Computed values

Calculations on BiInGa2O6 in No. 146 (shear strain of +3.6% between the [1-100] and [0001] directions) with DFT-PBE yield an avg. NN distance r_NN of 2.041 Å, a smallest first-neighbour distance of gallium of 1.970 Å and a maximum first-shell bond length around gallium of 2.153 Å. Calculations on Cu6SbAsS8 in No. 6 (under biaxial strain of +2.4% in the (100) plane, other dimensions fixed) with DFT-PBE yield an avg. NN distance r_NN of 2.342 Å, a smallest first-neighbour distance of copper of 2.321 Å and a maximum first-shell bond length around copper of 2.379 Å. With DFT (r2SCAN), we obtain for Pt2Ru2GeSi3 in Pm (+3% biaxial strain in the (001) plane, other dimensions held) an avg. NN distance r_NN of 2.454 Å, a smallest first-neighbour distance of silicon of 2.443 Å and a maximum first-shell bond length around silicon of 2.879 Å. With DFT-PBE, we obtain for a two-dimensional crystal of WReS2Te2 an avg. NN distance r_NN of 2.509 Å, a thickness t measured between outermost atomic centres of 3.604 Å, a length of lattice vector a of 3.305 Å, a b lattice parameter of 5.831 Å and a mean Re-site bond distance (CN = 6) of 2.569 Å. Calculations on TaWC2 in No. 123 (under biaxial strain of +1.5% in the (001) plane, other dimensions fixed) with DFT-PBEsol yield an avg. NN distance r_NN of 2.204 Å, a smallest first-neighbour distance of tantalum of 2.204 Å and a maximum first-shell bond length around tantalum of 2.227 Å. Calculations on AuPb4 in Ccce (+3% shear strain between [100] and [001]) with DFT-PBEsol yield an avg. NN distance r_NN of 2.932 Å, a smallest first-neighbour distance of lead of 2.919 Å and a maximum first-shell bond length around lead of 3.018 Å. With DFT-PBE, we obtain for Ti2Rh3Co3 in No. 115 (under biaxial strain of +1.5% in the (001) plane, other dimensions fixed) an avg. NN distance r_NN of 2.625 Å, a smallest first-neighbour distance of titanium of 2.610 Å and a maximum first-shell bond length around titanium of 2.703 Å. Calculations on 2H-niobium disulfide (in the NbSe2 lattice) with PBE+D3(BJ) yield an avg. NN distance r_NN of 2.502 Å and a mean S-site bond distance (CN = 3) of 2.502 Å. Calculations on Cd3CS in Pmmm (on the lattice of Cd3CSe) with DFT-PBE yield an avg. NN distance r_NN of 2.402 Å and a mean S-site bond distance (CN = 4) of 2.712 Å. With DFT-PBE, we obtain for InAlAsSb in No. 156 (in the GaAlAsSb lattice) an avg. NN distance r_NN of 2.549 Å and a mean In-site bond distance (CN = 4) of 2.666 Å. Calculations on CuAu-ordered GaAlN2 (under biaxial strain of -1.5% in the (110) plane, other dimensions fixed) with DFT-PBE yield an avg. NN distance r_NN of 1.903 Å, a smallest first-neighbour distance of gallium of 1.949 Å and a maximum first-shell bond length around gallium of 1.949 Å. Calculations on HfTiNb2Si4 in Pm (+1.5% biaxial strain in the (100) plane, other dimensions held) with DFT (r2SCAN) yield an avg. NN distance r_NN of 2.528 Å, a smallest first-neighbour distance of niobium of 2.604 Å and a maximum first-shell bond length around niobium of 2.834 Å. With DFT-PBE, we obtain for Sn3Si5 in Pm (on the lattice of Ge3Si5) an avg. NN distance r_NN of 2.445 Å and a mean Sn-site bond distance (CN = 4) of 2.784 Å. Calculations on W2MoSi6 in No. 12 (under biaxial strain of +1.5% in the (001) plane, other dimensions fixed) with DFT-PBEsol yield an avg. NN distance r_NN of 2.614 Å, a smallest first-neighbour distance of molybdenum of 2.619 Å and a maximum first-shell bond length around molybdenum of 2.659 Å. Calculations on Ge2Bi2Te5 in No. 8 (under biaxial strain of +3% in the (010) plane, other dimensions fixed) with DFT-PBE yield an avg. NN distance r_NN of 2.873 Å, a smallest first-neighbour distance of bismuth of 2.948 Å and a maximum first-shell bond length around bismuth of 3.574 Å. Calculations on RuO4 in C2/c (+1.6% uniaxial strain along [001], other dimensions held) with r2SCAN+D3(BJ) yield an avg. NN distance r_NN of 1.689 Å, a smallest first-neighbour distance of oxygen of 1.688 Å and a maximum first-shell bond length around oxygen of 1.689 Å.